Simulation summary

formula; symmetry; case; theory; remark; result
dried amorphous SiO2, with strained, exposed Si and 1.4 free OH per nm²; -; C atom (bonded to 2 O and C) of intact adsorbed EtCOOH, coverage 0.69 per nm²; r2SCAN on r2SCAN+rVV10 geometries; "one small patch, and a learned potential made the glass; the surface is metastable, as it has a lower form; at best metastable, as a reacted form is lower"; net Bader charge of the carbon atom in the ground state 1.57 e
clean (0001) surface of ruthenium; -; "C atom (bonded to F and 2 C, and to Ru of the surface; C-F 1.38 Å, C-C 1.47 to 1.50 Å, C-surface Ru 2.15 Å) of intact adsorbed hexafluorobutadiene, adsorbed at a surface density of 0.99 × 10¹⁴ per cm²"; r2SCAN on r2SCAN+rVV10 geometries; -; "net Bader charge of the carbon atom in the ground state 0.51 e; Bader atomic charge q(C) in the core-hole final state, hole charge counted -0.43 e; adsorbate's uptake of Bader electrons in response to core ionisation (overstates the charge transfer) 0.91"
gaseous benzene (C6H6); -; "C atom (bonded to H and 2 C; one of 6 alike), isolated, in vacuum"; r2SCAN on r2SCAN+rVV10 geometries; -; "net Bader charge of the carbon atom in the ground state 0.04 e; Bader atomic charge q(C) in the core-hole final state, hole charge counted -1.23 e"
p(2×2) asymmetric-dimer reconstruction of clean Si(100); -; "C atom (in C5H7O; bonded to H and 2 C) of reacted acetylacetone (enol) (split into C5H7O (on Si) and OH (on Si)), adsorbed at a surface density of 0.85 × 10¹⁴ per cm²"; r2SCAN on r2SCAN+rVV10 geometries; other products may be lower; net Bader charge of the carbon atom in the ground state 0.00 e
bare α-Al2O3(0001); -; "C atom (bonded to 3 H and N; one of 2 alike) of intact adsorbed HNMe2, coverage 0.73 per nm²"; r2SCAN on r2SCAN+rVV10 geometries; -; "net Bader charge of the carbon atom in the ground state 0.28 e; Bader atomic charge q(C) in the core-hole final state, hole charge counted -0.81 e; adsorbate's uptake of Bader electrons in response to core ionisation (overstates the charge transfer) 0.08"
Mo(110) with one threefold-site O atom per two top-layer Mo atoms (2×1 periodicity); -; "C atom (in C8H10O2Ru; bonded to 3 C and Ru; one of 2 alike) of reacted tricarbonyl(2,3-dimethylbutadiene)ruthenium (split into C8H10O2Ru (on Mo and O) and CO (on Mo)), adsorbed at a surface density of 0.89 × 10¹⁴ per cm²"; r2SCAN on r2SCAN+rVV10 geometries; other products may be lower; "net Bader charge of the carbon atom in the ground state -0.08 e; Bader atomic charge q(C) in the core-hole final state, hole charge counted -1.21 e; adsorbate's uptake of Bader electrons in response to core ionisation (overstates the charge transfer) 0.84; initial-state C 1s CLS range over like atoms (max − min) 0.07 eV"
amorphous Si3N4 with 4.3 NH2 and 4.3 NH per nm²; -; "C atom (in C6MoO6; bonded to O and Mo, and to N of the surface) of reacted Mo(CO)6 (turned into C6H2MoNO6 (with NH2 from the slab, on Si)), coverage 0.86 per nm²"; r2SCAN on r2SCAN+rVV10 geometries; "one small patch, and a learned potential made the glass; the surface is metastable, as it has a lower form; other products may be lower; less sure, as electrons probably drifted into a level that the hole pulls down"; "Bader atomic charge q(C) in the core-hole final state, hole charge counted 0.11 e; adsorbate's uptake of Bader electrons in response to core ionisation (overstates the charge transfer) 0.87"
W; #229; carbon interstitial at a coherent twin boundary (CTB) lying on (112); r2SCAN; -; "Q_Bader(C), lowest-energy fault site -1.71 e; nearest-neighbor distance of C at the most stable fault site 2.045 Å; Q_Bader(C), far from the fault -1.67 e; nearest-neighbor distance of C far from the fault 1.895 Å; relaxation volume Ω_rel in the bulk-like region distant from the fault 8.6 Å3"